DFT results

SiF4* → SiF3* + F* on Ru/Si-terminated CsCl-type RuSi(110) with 14.4 Si/nm² preadsorbed, A = 0.97 nm²
functional: rev-vdW-DF2
Si-F distance in the transition state (breaking bond): 1.79 Å
magnitude of the transition state's imaginary frequency (rigid slab): 52 cm-1
net Bader charge on the adsorbate in the transition state: -0.58 e
zero-point correction to the forward barrier: -0.04 eV